Simulation summary

According to r2SCAN, Cr2 Li3 S6 Ti1 in C2/m has an electron density of states mass of 1.6 m_e, an effective density of conduction states at 300 K of 5.2e+19 per cm³, a distance to the next conduction band of its spin of 0.09 eV, a hole mass of 2.1 m_e, a hole density of states mass of 3.5 m_e and an effective density of valence states at 300 K of 1.7e+20 per cm³.
At the r2SCAN+rVV10 level, CsGeAt3 in R3m shows an electron density of states mass of 0.48 m_e, an effective density of conduction states at 300 K of 8.2e+18 per cm³, a distance to the next conduction band of 0.28 eV, a hole mass of 0.16 m_e, a hole density of states mass of 0.18 m_e and an effective density of valence states at 300 K of 1.9e+18 per cm³.
According to r2SCAN, Ga1 Np1 O5 Pb1 in C2/c has an electron density of states mass of 6.0 m_e, an effective density of conduction states at 300 K of 3.7e+20 per cm³, a distance to the next conduction band of its spin of 0.01 eV, a distance to the conduction bottom of the other spin of 0.60 eV, a hole mass of 8.6 m_e and a hole density of states mass of 5.3 m_e.
According to r2SCAN+rVV10, C12H10Br2O3 in P-1 has an electron density of states mass of 8.7 m_e, an effective density of conduction states at 300 K of 6.4e+20 per cm³, a distance to the next conduction band of 0.00 eV, a hole mass of 6.1 m_e, a hole density of states mass of 7.8 m_e and an effective density of valence states at 300 K of 5.5e+20 per cm³.
According to r2SCAN+rVV10, Ce1 Rb3 Se8 Sm3 in R-3m has an electron density of states mass of 28 m_e, an effective density of conduction states at 300 K of 3.8e+21 per cm³, a distance to the next conduction band of 0.16 eV, a hole mass of 1.1 m_e, a hole density of states mass of 2.2 m_e and an effective density of valence states at 300 K of 8.3e+19 per cm³.
At the r2SCAN+rVV10 level, C10H8FNO2S in P-1 shows an electron density of states mass of 6.5 m_e, an effective density of conduction states at 300 K of 4.1e+20 per cm³, a distance to the next conduction band of 0.05 eV, a hole mass of 22 m_e, a hole density of states mass of 16 m_e and an effective density of valence states at 300 K of 1.7e+21 per cm³.
According to r2SCAN, RbBr2F11 in I4/mcm has an electron density of states mass of 4.7 m_e, an effective density of conduction states at 300 K of 2.6e+20 per cm³, a distance to the next conduction band of 0.07 eV, a hole mass of 25 m_e, a hole density of states mass of 19 m_e and an effective density of valence states at 300 K of 2.1e+21 per cm³.
According to r2SCAN+rVV10, K5AuO2I2 in Pbam has an electron density of states mass of 1.1 m_e, an effective density of conduction states at 300 K of 2.7e+19 per cm³, a distance to the next conduction band of 0.15 eV, a hole mass of 7.2 m_e, a hole density of states mass of 15 m_e and an effective density of valence states at 300 K of 1.4e+21 per cm³.
At the r2SCAN level, CaCu2O4 in I41/a shows an electron density of states mass of 3.0 m_e, an effective density of conduction states at 300 K of 1.3e+20 per cm³, a distance to the next conduction band of 0.62 eV, a hole mass of 6.8 m_e, a hole density of states mass of 17 m_e and an effective density of valence states at 300 K of 1.8e+21 per cm³.
At the r2SCAN+U level, ZnInMoO4 in Imma shows an electron density of states mass of 0.31 m_e, an effective density of conduction states at 300 K of 4.4e+18 per cm³, a distance to the next conduction band of its spin of 1.85 eV, a hole mass of 5.3 m_e, a hole density of states mass of 7.4 m_e and an effective density of valence states at 300 K of 5e+20 per cm³.
According to r2SCAN+U, Li3MnV(PO4)2F2 in P-1 has an electron density of states mass of 9.0 m_e, an effective density of conduction states at 300 K of 6.7e+20 per cm³, a distance to the next conduction band of its spin of 1.29 eV, a hole mass of 19 m_e, a hole density of states mass of 17 m_e and an effective density of valence states at 300 K of 1.8e+21 per cm³.
At the r2SCAN+rVV10 level, C1 O1 S1 in R3m shows an electron density of states mass of 7.1 m_e, an effective density of conduction states at 300 K of 4.8e+20 per cm³, a distance to the next conduction band of 0.00 eV, a hole mass of 3.7 m_e, a hole density of states mass of 7.7 m_e and an effective density of valence states at 300 K of 5.3e+20 per cm³.
According to r2SCAN+rVV10, Br1 H1 K1 in C2/m has an electron density of states mass of 1.3 m_e, an effective density of conduction states at 300 K of 3.7e+19 per cm³, a distance to the next conduction band of 1.21 eV, a hole mass of 2.3 m_e, a hole density of states mass of 2.8 m_e and an effective density of valence states at 300 K of 1.2e+20 per cm³.
At the r2SCAN+U level, Cl1 H3 Ni2 O3 in R-3m shows an electron density of states mass of 6.7 m_e, an effective density of conduction states at 300 K of 4.4e+20 per cm³, a distance to the next conduction band of its spin of 0.00 eV, a distance to the conduction bottom of the other spin of 0.72 eV, a hole mass of 2.9 m_e and a hole density of states mass of 1.7 m_e.
According to r2SCAN, Mo1 O6 Rb2 Se1 in Pnma has an electron density of states mass of 3.4 m_e, an effective density of conduction states at 300 K of 1.6e+20 per cm³, a distance to the next conduction band of 0.00 eV, a hole mass of 22 m_e, a hole density of states mass of 22 m_e and an effective density of valence states at 300 K of 2.5e+21 per cm³.
According to r2SCAN, ilmenite-type CuVO3 in R-3 has an electron density of states mass of 7.9 m_e, an effective density of conduction states at 300 K of 5.5e+20 per cm³, a distance to the next conduction band of 0.06 eV, a hole mass of 4.4 m_e, a hole density of states mass of 14 m_e and an effective density of valence states at 300 K of 1.4e+21 per cm³.
At the r2SCAN+rVV10 level, Rb3 S3 Tl1 in C2/m shows an electron density of states mass of 0.40 m_e, an effective density of conduction states at 300 K of 6.5e+18 per cm³, a distance to the next conduction band of 0.65 eV, a hole mass of 4.3 m_e, a hole density of states mass of 9.8 m_e and an effective density of valence states at 300 K of 7.7e+20 per cm³.
At the r2SCAN+rVV10 level, Br7 P1 in Pnma shows an electron density of states mass of 1.5 m_e, an effective density of conduction states at 300 K of 4.8e+19 per cm³, a distance to the next conduction band of 0.08 eV, a hole mass of 7.5 m_e, a hole density of states mass of 8.3 m_e and an effective density of valence states at 300 K of 6e+20 per cm³.
At the r2SCAN+U level, Fe3 Mn2 O24 P6 Sb1 in R3 shows an electron density of states mass of 20 m_e, an effective density of conduction states at 300 K of 2.2e+21 per cm³, a distance to the next conduction band of its spin of 0.00 eV, a distance to the conduction bottom of the other spin of 0.10 eV, a hole mass of 4.6 m_e and a hole density of states mass of 5.4 m_e.
At the r2SCAN+rVV10 level, Tl3Ca2Cl7 in Cmmm shows an electron density of states mass of 1.3 m_e, an effective density of conduction states at 300 K of 3.9e+19 per cm³, a distance to the next conduction band of 0.03 eV, a hole mass of 5.8 m_e, a hole density of states mass of 12 m_e and an effective density of valence states at 300 K of 1e+21 per cm³.
According to r2SCAN, Al1 Fe1 Ru1 Ta1 in F-43m has an electron density of states mass of 0.68 m_e, an effective density of conduction states at 300 K of 1.4e+19 per cm³, a distance to the next conduction band of 0.06 eV, a hole mass of 0.50 m_e, a hole density of states mass of 1.0 m_e and an effective density of valence states at 300 K of 2.6e+19 per cm³.
According to r2SCAN, Ag4 S4 Si1 in C2 has an electron density of states mass of 0.32 m_e, an effective density of conduction states at 300 K of 4.5e+18 per cm³, a distance to the next conduction band of 1.78 eV, a hole mass of 1.5 m_e, a hole density of states mass of 4.4 m_e and an effective density of valence states at 300 K of 2.3e+20 per cm³.
At the r2SCAN level, Cl2 Mg1 O8 in P2_1/c shows an electron density of states mass of 0.69 m_e, an effective density of conduction states at 300 K of 1.4e+19 per cm³, a distance to the next conduction band of 1.16 eV, a hole mass of 6.9 m_e, a hole density of states mass of 9.0 m_e and an effective density of valence states at 300 K of 6.7e+20 per cm³.
According to r2SCAN+rVV10, C18H10Cl2N4O4 in P-1 has an electron density of states mass of 2.5 m_e, an effective density of conduction states at 300 K of 9.9e+19 per cm³, a distance to the next conduction band of 0.05 eV, a hole mass of 4.7 m_e, a hole density of states mass of 6.5 m_e and an effective density of valence states at 300 K of 4.2e+20 per cm³.